DFT results

ωB97M-V/SMD//B3LYP-D4 run on aqueous cleavage of the Hf-N bond of Hf(NH2)3-NHHf(NH2)3 (a cluster model of a nitrogen-rich nitride of Hf) by F⁻, 3 additional explicit H₂O, etchant at 1 mol L⁻¹, path starting with binding of the new group at the metal center (remark: this method missed its lab check; includes the metal's uptake of water; the metal may hold too few waters; forms with a further bridge, which can be much lower, were left out) finished: electronic energy of INT1 (scissile bond intact, new group other than water bound to the metal) relative to the isolated reactants = -453.5 kJ/mol, electronic energy of the hydrogen-transfer transition state (TS2) referenced to the infinitely separated reactants = -418.4 kJ/mol, electronic energy ΔE of intermediate 2 measured from the isolated reactants, with the bond retained and a new non-aqua ligand on the metal = -430.8 kJ/mol, ΔE_el of the Hf–N bond-breaking transition state TS3 vs. separated reactants = -396.7 kJ/mol